First-principles data

At the PET-OMat-S (machine-learned potential) level, a phosphorus-on-sulfur substitution in WC-type HfS (1 out of 18) shows a substitution energy of 0.29 eV.
At the DFT (r2SCAN) level, a zinc-on-silver substitution in Au5Ag (P-6m2) (1 out of 4) (remark: doubtful) shows a substitution energy of -0.23 eV.
According to hybrid DFT (HSE06), a manganese-on-copper substitution in Ru3CuAl6 (C2) (1 out of 4) has a substitution energy of 0.96 eV.
At the hybrid DFT (HSE06) level, Na substituting for Ca (site 2 of 3) in Ca5AuSi2 (Fmmm) (1 in 20) shows a substitution energy of 0.95 eV.
At the hybrid DFT (HSE06) level, an aluminum-on-mercury substitution (site 1 of 3) in Cd3Hg3S5Se (P1) (1 out of 9) (remark: doubtful: it includes the strain energy of another functional's geometry) shows a substitution energy of -1.51 eV.
According to r2SCAN+rVV10, a tungsten-on-cobalt substitution (6-fold site) in Hf4Co7Ge6 (Im-3m) (1 out of 14) has a substitution energy of 0.55 eV.
According to DFT (r2SCAN), an indium-on-gallium substitution (next to 8 Ga and 4 La) in LaScGa6 (P4/mmm) (1 out of 24) has a substitution energy of 0.21 eV.
According to DFT (LDA), a molybdenum-on-tungsten substitution (next to 6 S) in WSSe (P-6m2) (1 out of 8) (remark: doubtful: it includes the strain energy of another functional's geometry) has a substitution energy of -0.26 eV.
According to MACE-MPA-0 (machine-learned potential), a gallium-on-tin substitution in Mg2Sn2GeO8 (C2/m) (1 out of 4) has a substitution energy of 0.38 eV.
At the r2SCAN+rVV10+SOC level, a hafnium-on-scandium substitution in ScTaAl4 (F-43m) (1 out of 4) shows a substitution energy of 0.12 eV.
At the DFT-PBEsol level, a mercury-on-aluminum substitution (site 5 of 5) in CoPtNi3Al5 (P4mm) (1 out of 20) shows a substitution energy of 1.89 eV.
At the hybrid DFT (HSE06) level, a magnesium-on-silicon substitution in BaSi2 (P6/mmm) (1 out of 24) (remark: doubtful: the cells may differ in a second way, such as a distortion that only some of them made, so their differences needn't come from the stated change) shows a substitution energy of -0.60 eV.
At the OFR2 level, a barium-on-strontium substitution in SrIrRh2Ga4 (R-3m) (1 out of 4) (remark: doubtful: it includes the strain energy of another functional's geometry) shows a substitution energy of 0.15 eV.
According to SG4, a zinc-on-gold substitution in Ca3Pd8Au (R3m) (1 out of 4) (remark: doubtful: it includes the strain energy of another functional's geometry) has a substitution energy of -0.06 eV.
According to DFT-PBEsol, a vanadium-on-tantalum substitution in TaSi2 (P3_112) (1 out of 9) has a substitution energy of 0.16 eV.
At the SevenNet-0 (machine-learned potential) level, N substituting for O (site 11 of 14) in La2Si2O7 (P1) (1 in 28) shows a substitution energy of 5.18 eV.
According to DFT-PBEsol, an antimony-on-gold substitution in Nb3Au2 (I4/mmm) (1 out of 10) has a substitution energy of 0.50 eV.
According to DFT (r2SCAN), a rhenium-on-magnesium substitution in MgO2 (Pa-3) (1 out of 8) (remark: doubtful) has a substitution energy of 3.02 eV.
At the DFT (r2SCAN) level, a bismuth-on-tellurium substitution (6-fold site) in Te4O9 (R-3) (1 out of 8) (remark: doubtful: it includes the strain energy of another functional's geometry) shows a substitution energy of 2.47 eV.
At the DFT (r2SCAN) level, an antimony-on-silicon substitution in A15 Mo3Si (Pm-3n) (1 out of 8) shows a substitution energy of 1.91 eV.
According to DFT (LDA), a magnesium-on-scandium substitution (site 2 of 3) in ordered YSc1.5Al0.5N3 (C2) (1 out of 12) (remark: doubtful: it includes the strain energy of another functional's geometry) has a substitution energy of 3.24 eV.
According to r2SCAN+SOC, a zinc-on-aluminum substitution (site 1 of 7) in MoAl4 (Cm) (1 out of 24) (remark: doubtful: it includes the strain energy of another functional's geometry) has a substitution energy of 0.98 eV.
According to optB88-vdW, a gold-on-palladium substitution in BaPd2Cu3 (P6/mmm) (1 out of 12) (remark: doubtful: it includes the strain energy of another functional's geometry) has a substitution energy of -0.13 eV.
At the DFT-PBEsol level, Bi substituting for Mg in chalcopyrite MgSiAs2 (I-42d) (1 in 16) shows a substitution energy of 2.56 eV.